Relaxed structures from a DFT study of these cases:
- C on Si's site with added H near the interface of nitrided SiO2 on the polar faces of 4H-SiC
- C on Si's site near the interface of nitrided SiO2 on the polar faces of 4H-SiC

They can include metastable forms and reference structures, such as a clean host or a free molecule. Learned potentials proposed many of the starting structures, and made any amorphous part.

A periodic cell (C84H4N13O62Si121, charge +2, net moment 1 μB), relaxed in r2SCAN:
284
Lattice="11.0972 0 0 -0.4268 11.089 0 -0.4669 -0.38 26.8402" pbc="T T T"
C 7.985 0.71 0.543
C 2.027 2.068 0.707
C 6.336 6.52 0.747
C 3.282 7.286 0.674
C 0.216 7.948 0.672
C 10.129 2.948 0.79
N 5.007 1.385 0.923
C 1.214 5.062 0.859
N 8.38 8.795 0.889
N 5.408 9.577 0.866
N 2.454 10.262 0.94
N 10.545 10.98 0.896
N 7.094 3.615 0.97
N 4.192 4.289 0.971
N 9.248 5.834 1.007
Si 7.107 10.021 1.245
Si 9.726 1.147 1.297
Si 6.682 1.909 1.345
Si 5.031 7.872 1.277
Si 1.998 8.575 1.328
Si 10.049 9.304 1.288
Si 1.578 0.339 1.35
Si 3.757 2.593 1.354
Si 0.763 3.336 1.416
Si 8.776 4.141 1.423
Si 5.84 4.78 1.431
Si 2.943 5.512 1.421
Si 8.052 7.088 1.4
Si 4.143 10.772 1.356
Si -0.158 6.251 1.46
C 1.583 0.386 3.246
C 9.688 1.139 3.208
C 6.713 1.862 3.241
C 4.993 7.779 3.192
C 1.999 8.502 3.221
C 10.132 9.243 3.206
C 7.132 10.035 3.183
C 4.147 10.741 3.249
C 3.716 2.598 3.256
C 0.748 3.34 3.287
C 8.832 4.094 3.294
C 5.857 4.835 3.3
C 2.884 5.57 3.291
C -0.118 6.294 3.313
C 7.978 7.064 3.278
Si 8.837 10.498 3.84
Si 6.28 0.15 3.877
Si 3.29 0.879 3.889
Si 0.301 1.614 3.879
Si 8.408 2.361 3.885
Si 5.428 3.096 3.894
Si 2.455 3.835 3.908
Si 10.547 4.566 3.914
Si 7.558 5.335 3.917
Si 4.584 6.069 3.901
Si 1.592 6.792 3.902
Si 9.691 7.545 3.901
Si 6.702 8.308 3.859
Si 3.714 9.02 3.864
Si 0.723 9.753 3.87
C 6.282 0.141 5.783
C 3.296 0.878 5.786
C 0.306 1.611 5.774
C 8.418 2.354 5.781
C 5.44 3.099 5.785
C 2.453 3.841 5.793
C 10.552 4.574 5.795
C 7.563 5.33 5.801
C 4.585 6.07 5.791
C 1.59 6.797 5.794
C 9.69 7.543 5.789
C 6.697 8.288 5.772
C 3.715 9.01 5.772
C 0.732 9.741 5.769
C 8.841 10.484 5.75
Si 1.589 0.376 6.396
Si 9.698 1.113 6.391
Si 6.715 1.863 6.415
Si 3.737 2.606 6.404
Si 0.742 3.34 6.399
Si 8.84 4.086 6.402
Si 5.859 4.828 6.417
Si 2.882 5.569 6.411
Si -0.124 6.305 6.402
Si 7.984 7.053 6.418
Si 4.998 7.787 6.419
Si 2.013 8.517 6.418
Si 10.122 9.261 6.407
Si 7.135 10 6.409
Si 4.148 10.733 6.414
C 1.591 0.373 8.281
C 9.697 1.106 8.275
C 6.713 1.866 8.307
C 3.743 2.613 8.282
C 0.739 3.346 8.28
C 8.832 4.092 8.278
C 5.855 4.83 8.306
C 2.882 5.575 8.293
C -0.133 6.314 8.28
C 7.986 7.054 8.317
C 4.993 7.787 8.317
C 2.008 8.52 8.319
C 10.126 9.266 8.304
C 7.138 9.998 8.31
C 4.146 10.732 8.315
Si -0.107 -0.104 8.937
Si 7.996 0.632 8.94
Si 5.004 1.372 8.939
Si 2.045 2.096 8.873
Si 10.1 2.839 8.865
Si 7.136 3.596 8.934
Si 4.152 4.337 8.939
Si 1.169 5.103 8.88
Si 9.271 5.806 8.93
Si 6.275 6.553 8.944
Si 0.297 8.023 8.939
Si 3.287 7.293 8.963
Si 8.428 8.778 8.953
Si 5.431 9.502 8.955
Si 2.436 10.24 8.958
C 2.06 2.1 10.726
C 10.094 2.833 10.718
C 1.169 5.119 10.741
C 8.002 0.635 10.842
C 4.998 1.372 10.837
C 7.14 3.6 10.831
C 4.153 4.348 10.846
C 9.27 5.798 10.835
C 6.272 6.557 10.84
C 0.282 8.004 10.847
C -0.09 -0.1 10.854
C 3.266 7.296 10.889
C 8.447 8.784 10.867
C 5.431 9.494 10.861
C 2.425 10.237 10.88
Si 0.738 3.349 11.142
Si 9.724 1.139 11.447
Si 6.707 1.874 11.449
Si 8.866 4.057 11.439
Si 7.988 7.046 11.435
Si 1.61 0.444 11.479
Si 3.718 2.622 11.456
Si 5.867 4.831 11.475
Si 2.846 5.552 11.481
Si -0.124 6.266 11.481
Si 4.982 7.766 11.5
Si 1.946 8.512 11.5
Si 10.172 9.269 11.496
Si 7.144 10.004 11.476
Si 4.148 10.732 11.47
C 0.738 3.379 12.865
C 6.693 1.875 13.319
C 7.972 7.044 13.299
C 1.657 0.631 13.398
C 9.765 1.153 13.354
C 3.722 2.654 13.364
C 8.899 4.032 13.36
C 5.903 4.841 13.388
C 2.836 5.509 13.416
C 4.925 7.743 13.42
C 1.798 8.49 13.446
C 7.174 9.996 13.37
C 4.138 10.712 13.366
C -0.15 6.221 13.454
C 10.295 9.227 13.473
H 0.902 10.782 13.821
Si 0.373 1.905 13.886
Si 8.417 2.337 13.939
Si 2.222 3.748 13.886
Si -0.385 4.378 13.904
Si 7.647 5.306 13.927
Si 6.281 0.151 13.97
Si 3.376 0.947 13.999
Si 5.442 3.14 14.001
Si 9.639 7.498 13.968
Si 6.682 8.265 13.989
Si 3.631 9.006 13.953
Si 8.888 10.539 14.012
Si 4.555 5.97 14.064
Si 1.544 6.636 14.108
C 0.569 9.074 14.157
C 0.748 3.33 15.193
O 7.905 5.403 15.547
H 6.682 8.234 15.468
N 0.647 9.148 15.519
O 3.649 0.984 15.627
O 8.408 2.18 15.576
O 3.48 8.912 15.574
O 8.581 10.732 15.628
N 6.313 0.407 15.709
O 4.552 5.683 15.701
N 9.407 7.716 15.664
N 5.391 3.11 15.76
N 1.651 6.696 15.883
Si 7.933 0.755 16.223
Si 5.066 1.473 16.311
H 0.735 3.288 16.281
Si 2.142 8.332 16.257
Si 8.938 6.252 16.453
Si 5.012 4.497 16.747
O 10.329 5.397 16.686
Si 10.383 8.708 16.654
Si 0.578 6.195 17.189
O 6.116 5.17 17.733
O -0.005 7.652 17.654
O 7.911 0.886 17.795
O 3.905 3.934 17.83
O 8.227 6.728 17.787
O 2.411 8.583 17.785
O 9.907 9.763 17.754
O 4.889 1.522 17.921
O 1.135 5.647 18.617
Si 6.864 6.337 18.563
O 5.969 7.68 18.687
Si 3.996 2.605 18.775
O 0.266 0.707 18.873
O 2.509 2.03 19.02
Si 10.036 10.484 19.21
Si 7.615 0.353 19.288
O 5.987 10.346 19.311
Si 2.409 8.903 19.363
O 2.068 10.477 19.457
Si 1.703 0.796 19.635
Si 5.507 8.839 19.727
O 8.55 10.712 19.718
O 3.91 8.741 19.905
O 7.418 5.807 19.975
Si 0.662 6.378 20.038
O 10.125 6.216 20.114
O 1.388 7.849 20.06
O 7.462 1.688 20.172
O 4.661 2.826 20.22
O -0.365 9.823 20.551
Si 8.801 5.506 20.769
O 8.94 3.881 20.86
O 6.158 8.464 21.147
O 1.371 0.903 21.229
Si 7.948 2.692 21.359
O 1.194 5.668 21.393
Si 5.147 2.619 21.747
Si 0.199 10.669 21.847
O 6.576 3.368 21.917
O 7.565 10.441 22.139
O 5.432 1.069 22.152
O 8.594 6.115 22.241
O 8.692 1.83 22.517
Si 6.582 9.216 22.497
O 10.504 -0.027 22.801
O 4.005 3.134 22.753
O 1.272 9.899 22.79
Si 8.957 0.307 23.007
Si 1.305 5.787 22.997
O 5.305 9.815 23.281
O 2.363 6.927 23.438
O 7.341 8.169 23.419
Si 5.271 0.247 23.538
O 1.842 4.378 23.544
Si 7.737 6.62 23.492
O 6.406 5.712 23.672
O -0.083 6.139 23.737
O 3.709 0.235 23.872
Si 3.195 3.666 24.034
Si 2.032 10.362 24.153
O 8.591 -0.006 24.571
O 4.595 7.325 24.717
O 6.121 0.891 24.783
O 4.201 4.689 24.79
Si 5.302 5.865 24.827
O 8.643 6.569 24.815
Si 3 7.539 24.778
O 2.566 9.065 24.939
O 1.496 0.134 25.12
O 2.655 2.539 25.066
Si 10.127 6.059 25.083
O -0.052 2.173 25.2
O 8.269 2.368 25.342
Si 7.587 0.873 25.502
O 9.973 4.482 25.46
Si 1.425 1.66 25.664
Si 9.732 2.918 25.805
O 2.527 6.708 26.119
O -0.274 7.161 26.116
O 6.138 5.871 26.211
H 0.792 4.686 26.608

A periodic cell (C84H4N13O62Si121, charge +3), relaxed in r2SCAN:
284
Lattice="11.0972 0 0 -0.4268 11.089 0 -0.4669 -0.38 26.8402" pbc="T T T"
C 7.98 0.699 0.546
C 2.025 2.057 0.708
C 3.282 7.281 0.684
C 0.214 7.939 0.68
C 10.126 2.937 0.791
C 6.336 6.511 0.753
N 5.004 1.374 0.926
C 1.212 5.053 0.861
N 8.377 8.784 0.893
N 5.405 9.565 0.868
N 2.451 10.25 0.941
N 10.542 10.969 0.897
N 7.093 3.604 0.972
N 4.191 4.279 0.975
N 9.247 5.824 1.012
Si 7.103 10.009 1.246
Si 1.575 0.326 1.349
Si 9.724 1.135 1.298
Si 6.679 1.898 1.346
Si 5.029 7.86 1.28
Si 1.995 8.562 1.332
Si 10.046 9.292 1.289
Si 3.754 2.582 1.353
Si 0.761 3.325 1.416
Si 8.774 4.13 1.424
Si 5.839 4.77 1.431
Si 2.942 5.505 1.42
Si 8.051 7.077 1.404
Si 4.14 10.759 1.355
Si -0.159 6.241 1.463
C 1.579 0.374 3.247
C 9.684 1.128 3.21
C 6.71 1.852 3.243
C 4.992 7.768 3.197
C 1.996 8.492 3.227
C 10.128 9.232 3.209
C 7.128 10.023 3.186
C 4.143 10.73 3.249
C 3.712 2.587 3.258
C 0.744 3.329 3.29
C 8.83 4.083 3.298
C 5.854 4.824 3.304
C 2.881 5.559 3.294
C -0.121 6.282 3.318
C 7.976 7.053 3.284
Si 8.835 10.485 3.837
Si 6.277 0.138 3.873
Si 3.287 0.866 3.883
Si 0.298 1.6 3.875
Si 8.406 2.349 3.882
Si 5.426 3.084 3.891
Si 2.452 3.823 3.904
Si 10.545 4.554 3.913
Si 7.556 5.323 3.917
Si 4.581 6.058 3.899
Si 1.59 6.781 3.9
Si 9.689 7.534 3.9
Si 6.699 8.296 3.858
Si 3.712 9.007 3.861
Si 0.721 9.739 3.866
C 6.278 0.131 5.784
C 3.292 0.867 5.785
C 0.3 1.599 5.774
C 8.413 2.344 5.783
C 5.434 3.088 5.787
C 2.447 3.829 5.797
C 10.547 4.562 5.8
C 7.557 5.319 5.805
C 4.579 6.058 5.796
C 1.586 6.785 5.798
C 9.686 7.53 5.795
C 6.693 8.277 5.776
C 3.711 8.999 5.774
C 0.727 9.729 5.77
C 8.836 10.473 5.752
Si 1.584 0.364 6.384
Si 9.691 1.103 6.383
Si 6.71 1.853 6.407
Si 3.732 2.594 6.395
Si 0.736 3.326 6.391
Si 8.833 4.076 6.397
Si 5.853 4.817 6.411
Si 2.876 5.557 6.405
Si -0.128 6.294 6.397
Si 7.978 7.044 6.413
Si 4.992 7.778 6.412
Si 2.009 8.507 6.409
Si 10.117 9.252 6.398
Si 7.13 9.991 6.401
Si 4.144 10.723 6.404
C 1.586 0.36 8.276
C 9.691 1.095 8.273
C 6.709 1.856 8.309
C 3.738 2.601 8.283
C 0.732 3.332 8.285
C 8.826 4.081 8.281
C 5.849 4.818 8.31
C 2.875 5.561 8.302
C -0.136 6.3 8.287
C 7.98 7.043 8.321
C 4.988 7.775 8.319
C 2.004 8.509 8.319
C 10.121 9.254 8.304
C 7.132 9.987 8.311
C 4.143 10.722 8.314
Si -0.115 -0.113 8.919
Si 7.989 0.622 8.93
Si 5.002 1.362 8.929
Si 2.041 2.079 8.858
Si 10.09 2.828 8.855
Si 7.13 3.586 8.928
Si 4.148 4.324 8.932
Si 1.162 5.084 8.873
Si 9.264 5.796 8.921
Si 6.269 6.543 8.937
Si 0.292 8.014 8.926
Si 8.422 8.769 8.942
Si 5.426 9.492 8.945
Si 2.434 10.231 8.939
Si 3.282 7.283 8.951
C 2.054 2.087 10.722
C 10.085 2.821 10.717
C -0.101 -0.107 10.843
C 7.992 0.626 10.841
C 4.992 1.363 10.838
C 7.134 3.591 10.836
C 1.161 5.101 10.757
C 9.265 5.789 10.839
C 6.266 6.546 10.844
C 0.279 7.997 10.845
C 4.148 4.334 10.854
C 3.262 7.284 10.89
C 8.441 8.776 10.865
C 5.426 9.484 10.863
C 2.425 10.229 10.871
Si 0.726 3.314 11.128
Si 9.712 1.127 11.43
Si 6.702 1.865 11.443
Si 3.71 2.604 11.448
Si 8.861 4.048 11.43
Si 7.983 7.04 11.425
Si 1.596 0.407 11.467
Si 5.864 4.821 11.47
Si 2.845 5.54 11.465
Si -0.133 6.261 11.462
Si 4.98 7.757 11.49
Si 1.948 8.512 11.472
Si 10.165 9.266 11.475
Si 7.139 9.995 11.468
Si 4.146 10.725 11.459
C 0.744 3.37 12.861
C 9.748 1.15 13.344
C 6.688 1.868 13.32
C 7.974 7.044 13.295
C 1.667 0.681 13.351
C 3.705 2.638 13.369
C 8.898 4.028 13.361
C 5.899 4.83 13.401
C 2.83 5.505 13.422
C 4.924 7.732 13.425
C 1.802 8.522 13.43
C 7.169 9.99 13.371
C 4.142 10.704 13.365
C -0.15 6.225 13.467
C 10.309 9.26 13.459
Si 0.345 1.853 13.908
Si 8.407 2.334 13.939
Si 2.218 3.725 13.889
Si -0.397 4.362 13.912
Si 7.652 5.304 13.92
Si 3.643 9.006 13.941
Si 6.283 0.146 13.975
Si 3.366 0.901 14.017
Si 5.444 3.121 14.009
Si 1.548 6.683 14.006
Si 9.637 7.517 13.953
Si 6.683 8.261 13.989
Si 8.878 10.54 14.005
Si 4.558 5.961 14.051
C 0.573 9.148 14.122
C 0.731 3.305 15.191
O 7.917 5.404 15.542
H 6.683 8.222 15.469
N 0.64 9.183 15.505
O 3.647 0.966 15.639
O 8.408 2.172 15.575
N 9.409 7.732 15.65
O 3.482 8.922 15.571
O 8.589 10.727 15.626
N 6.312 0.401 15.715
O 4.456 5.656 15.711
N 5.387 3.101 15.766
N 1.769 6.706 15.95
H 2.665 6.196 16.068
Si 7.935 0.749 16.232
Si 5.065 1.461 16.328
H 0.712 3.249 16.279
Si 2.116 8.497 16.286
Si 8.934 6.269 16.437
Si 10.356 8.752 16.633
O 10.345 5.424 16.674
Si 5.018 4.481 16.758
Si 0.54 6.206 17.265
O 0.04 7.699 17.595
O 6.129 5.201 17.693
O 7.914 0.884 17.8
O 3.916 3.941 17.849
O 8.258 6.732 17.786
O 2.352 8.79 17.799
O 9.862 9.749 17.769
O 4.88 1.524 17.933
O 1.144 5.667 18.649
Si 6.888 6.341 18.56
O 6.014 7.693 18.677
O 0.35 0.655 18.823
Si 4.012 2.613 18.811
O 2.521 2.059 19.075
Si 10.061 10.491 19.215
Si 7.638 0.378 19.311
O 6.028 10.348 19.332
Si 2.432 8.961 19.415
O 2.155 10.53 19.633
Si 1.719 0.82 19.692
Si 5.544 8.839 19.731
O 8.598 10.79 19.744
O 3.944 8.706 19.858
O 7.439 5.783 19.956
O 1.41 7.866 20.045
O 10.139 6.235 20.118
Si 0.673 6.403 20.092
O 7.469 1.726 20.17
O 4.704 2.852 20.232
O -0.342 9.816 20.543
Si 8.812 5.516 20.786
O 8.967 3.895 20.89
O 6.163 8.444 21.156
O 1.277 0.95 21.252
Si 7.97 2.701 21.381
O 1.21 5.685 21.42
Si 5.172 2.635 21.771
O 6.603 3.38 21.945
Si 0.183 10.667 21.862
O 7.537 10.446 22.127
O 5.45 1.081 22.155
O 8.585 6.158 22.233
O 8.717 1.816 22.513
Si 6.567 9.215 22.508
O 10.477 -0.096 22.819
O 4.015 3.143 22.76
O 1.287 9.913 22.774
Si 8.941 0.288 23.013
Si 1.312 5.789 23.033
O 5.279 9.815 23.268
O 7.332 8.184 23.441
Si 5.266 0.253 23.539
Si 7.732 6.635 23.503
O 2.363 6.937 23.454
O 1.851 4.376 23.556
O 6.406 5.72 23.671
O -0.089 6.13 23.745
O 3.702 0.258 23.853
Si 3.204 3.665 24.05
Si 2.038 10.372 24.148
O 8.566 -0.026 24.57
O 4.603 7.327 24.724
O 6.112 0.886 24.789
O 4.208 4.689 24.802
Si 5.307 5.867 24.834
O 8.642 6.57 24.819
Si 3.009 7.55 24.793
O 2.586 9.081 24.931
O 1.493 0.134 25.112
O 2.659 2.535 25.074
Si 10.121 6.052 25.095
O -0.051 2.171 25.198
O 8.268 2.352 25.34
Si 7.578 0.862 25.51
O 9.961 4.474 25.462
Si 1.424 1.657 25.666
Si 9.728 2.908 25.807
O 2.526 6.718 26.123
O -0.276 7.148 26.124
O 6.146 5.867 26.215
H 0.789 4.677 26.61

A periodic cell (C84H4N13O62Si121, charge +1), relaxed in r2SCAN:
284
Lattice="11.0972 0 0 -0.4268 11.089 0 -0.4669 -0.38 26.8402" pbc="T T T"
C 7.981 0.689 0.55
C 2.025 2.048 0.712
C 3.284 7.28 0.704
C 0.205 7.936 0.694
C 10.125 2.928 0.799
C 6.339 6.503 0.762
N 5.002 1.364 0.929
C 1.212 5.047 0.867
N 8.371 8.773 0.893
N 5.402 9.553 0.872
N 2.446 10.236 0.944
N 10.54 10.958 0.901
N 7.092 3.594 0.977
N 4.191 4.272 0.977
N 9.247 5.812 1.013
Si 9.725 1.123 1.31
Si 5.026 7.84 1.287
Si 1.991 8.539 1.339
Si 10.043 9.276 1.299
Si 7.1 9.994 1.258
Si 1.574 0.312 1.359
Si 6.677 1.889 1.356
Si 3.755 2.576 1.364
Si 0.761 3.32 1.426
Si 8.773 4.123 1.435
Si 5.839 4.764 1.439
Si 2.942 5.503 1.428
Si 8.046 7.063 1.41
Si 4.136 10.744 1.365
Si -0.162 6.237 1.471
C 9.68 1.119 3.217
C 6.706 1.842 3.249
C 4.991 7.758 3.206
C 1.989 8.483 3.237
C 10.122 9.225 3.215
C 7.126 10.014 3.191
C 1.575 0.365 3.252
C 3.709 2.577 3.264
C 0.743 3.32 3.296
C 8.828 4.074 3.305
C 5.853 4.814 3.309
C 2.879 5.55 3.299
C -0.122 6.272 3.324
C 7.977 7.043 3.287
C 4.139 10.719 3.255
Si 8.834 10.472 3.847
Si 6.274 0.125 3.881
Si 3.284 0.855 3.892
Si 0.297 1.59 3.885
Si 8.404 2.338 3.891
Si 5.422 3.075 3.902
Si 2.45 3.814 3.915
Si 10.544 4.545 3.925
Si 7.554 5.314 3.926
Si 4.58 6.048 3.909
Si 1.588 6.771 3.91
Si 9.687 7.523 3.908
Si 6.696 8.283 3.864
Si 3.708 8.991 3.866
Si 0.719 9.725 3.874
C 6.274 0.121 5.787
C 3.288 0.857 5.791
C 0.297 1.591 5.781
C 8.409 2.334 5.788
C 5.428 3.077 5.796
C 2.444 3.818 5.804
C 10.546 4.55 5.808
C 7.554 5.308 5.811
C 4.576 6.046 5.801
C 1.585 6.773 5.804
C 9.686 7.519 5.799
C 6.692 8.266 5.778
C 3.709 8.988 5.778
C 0.724 9.72 5.775
C 8.833 10.463 5.758
Si 1.579 0.354 6.394
Si 9.687 1.093 6.392
Si 6.704 1.843 6.416
Si 3.723 2.583 6.413
Si 0.733 3.316 6.41
Si 8.83 4.066 6.408
Si 5.848 4.806 6.423
Si 2.872 5.546 6.419
Si -0.13 6.285 6.41
Si 7.976 7.034 6.42
Si 4.99 7.768 6.419
Si 2.005 8.497 6.417
Si 10.115 9.241 6.407
Si 7.127 9.982 6.407
Si 4.14 10.713 6.41
C 1.582 0.347 8.279
C 9.687 1.087 8.278
C 6.704 1.845 8.313
C 3.727 2.585 8.3
C 0.734 3.315 8.299
C 8.824 4.07 8.287
C 5.843 4.804 8.319
C 2.872 5.545 8.309
C -0.135 6.287 8.293
C 7.978 7.03 8.322
C 4.987 7.761 8.32
C 2.003 8.495 8.321
C 10.118 9.243 8.306
C 7.128 9.976 8.309
C 4.14 10.71 8.314
Si -0.118 -0.123 8.927
Si 7.984 0.612 8.935
Si 4.995 1.35 8.939
Si 2.03 2.054 8.896
Si 10.091 2.819 8.87
Si 7.127 3.575 8.938
Si 1.158 5.07 8.895
Si 9.264 5.786 8.931
Si 6.267 6.529 8.945
Si 0.289 8.003 8.94
Si 8.417 8.758 8.945
Si 5.421 9.479 8.947
Si 2.429 10.22 8.944
Si 4.139 4.307 8.953
Si 3.28 7.266 8.959
C 10.083 2.815 10.726
C -0.11 -0.116 10.835
C 7.987 0.616 10.84
C 4.99 1.351 10.841
C 2.038 2.032 10.769
C 7.133 3.58 10.841
C 1.157 5.074 10.77
C 9.266 5.782 10.841
C 6.268 6.528 10.848
C 4.137 4.306 10.875
C 3.264 7.262 10.887
C 0.278 7.994 10.853
C 8.43 8.766 10.856
C 5.42 9.469 10.857
C 2.428 10.213 10.858
Si 0.728 3.297 11.17
Si 9.708 1.122 11.438
Si 6.697 1.854 11.447
Si 8.861 4.043 11.44
Si 7.986 7.034 11.434
Si 1.581 0.344 11.516
Si 3.692 2.57 11.475
Si 5.859 4.804 11.483
Si 2.836 5.523 11.486
Si -0.127 6.253 11.477
Si 4.98 7.739 11.491
Si 1.962 8.504 11.478
Si 10.148 9.27 11.482
Si 7.13 9.983 11.465
Si 4.144 10.713 11.459
C 0.735 3.255 12.902
C 9.722 1.149 13.342
C 6.68 1.865 13.321
C 8.001 7.055 13.298
C 3.653 2.559 13.398
C 8.897 4.03 13.366
C 5.893 4.812 13.413
C 2.805 5.508 13.439
C 4.937 7.715 13.418
C 1.843 8.593 13.399
C 10.293 9.324 13.424
C 7.151 9.984 13.361
C 4.153 10.699 13.354
C -0.138 6.218 13.466
C 1.551 0.197 13.554
Si 0.356 1.747 13.935
Si 8.402 2.338 13.933
Si 2.197 3.697 13.914
Si -0.38 4.324 13.919
Si 7.667 5.319 13.927
Si 9.696 7.586 13.937
Si 3.655 9.002 13.908
Si 6.275 0.14 13.963
Si 3.304 0.804 14.042
Si 5.407 3.092 14.004
Si 4.545 5.952 14.045
Si 1.54 6.772 13.993
Si 6.692 8.252 13.978
C 0.698 9.671 13.987
Si 8.865 10.538 13.966
C 0.721 3.257 15.227
O 7.955 5.454 15.545
H 6.689 8.222 15.46
O 3.506 8.948 15.541
N 0.696 9.406 15.537
O 8.393 2.179 15.573
N 9.458 7.805 15.636
O 8.579 10.73 15.6
N 6.308 0.394 15.711
O 3.64 0.917 15.662
O 4.462 5.656 15.711
N 5.363 3.085 15.767
N 1.769 6.787 15.923
H 2.666 6.291 16.052
Si 7.933 0.745 16.21
Si 2.099 8.62 16.244
Si 5.053 1.44 16.321
H 0.702 3.24 16.317
Si 8.962 6.359 16.42
Si 10.44 8.871 16.56
Si 5.02 4.479 16.744
O 10.362 5.509 16.695
Si 0.567 6.312 17.234
O 0.085 7.809 17.573
O 6.144 5.199 17.672
O 9.846 9.788 17.75
O 7.919 0.879 17.785
O 8.241 6.803 17.76
O 2.46 8.748 17.778
O 4.88 1.518 17.935
O 3.934 3.952 17.862
Si 6.889 6.357 18.523
O 1.154 5.74 18.624
O 5.975 7.682 18.682
O 0.326 0.7 18.829
Si 4.017 2.614 18.8
O 2.518 2.082 19.066
Si 10.054 10.51 19.187
Si 7.642 0.383 19.292
O 6.038 10.348 19.329
Si 2.449 8.975 19.375
O 2.139 10.545 19.561
Si 1.715 0.836 19.664
Si 5.54 8.843 19.731
O 9.027 -0.278 19.753
O 7.451 5.791 19.918
O 3.943 8.756 19.909
O 1.417 7.907 20.044
O 10.143 6.258 20.112
Si 0.68 6.445 20.067
O 7.464 1.734 20.154
O 4.699 2.839 20.233
O -0.343 9.838 20.524
Si 8.814 5.529 20.758
O 8.967 3.905 20.873
O 6.186 8.444 21.147
O 1.308 0.952 21.239
Si 7.97 2.709 21.36
O 1.208 5.72 21.403
Si 5.176 2.629 21.766
Si 0.19 10.678 21.84
O 6.604 3.384 21.933
O 7.548 10.445 22.132
O 5.468 1.08 22.157
O 8.568 6.158 22.211
O 8.713 1.824 22.499
Si 6.579 9.212 22.502
O 10.488 -0.07 22.802
O 4.023 3.13 22.763
O 1.284 9.919 22.764
Si 8.949 0.3 23.006
Si 1.307 5.796 23.017
O 5.287 9.81 23.258
O 7.338 8.179 23.439
Si 5.275 0.247 23.536
O 1.854 4.374 23.514
Si 7.726 6.625 23.491
O 2.354 6.937 23.46
O 6.393 5.72 23.663
O -0.095 6.115 23.74
O 3.709 0.256 23.841
Si 3.197 3.666 24.038
Si 2.04 10.372 24.138
O 8.579 -0.017 24.564
O 4.599 7.33 24.713
O 6.12 0.871 24.79
O 4.196 4.694 24.788
Si 5.3 5.87 24.837
O 8.638 6.545 24.801
Si 3.003 7.544 24.803
O 2.59 9.083 24.917
O 1.5 0.137 25.103
O 2.644 2.543 25.064
Si 10.12 6.044 25.099
O -0.057 2.16 25.204
O 8.267 2.347 25.345
Si 7.585 0.853 25.519
O 9.962 4.462 25.459
Si 1.422 1.654 25.673
Si 9.727 2.901 25.82
O 2.521 6.721 26.124
O -0.291 7.133 26.125
O 6.139 5.856 26.212
H 0.787 4.674 26.616
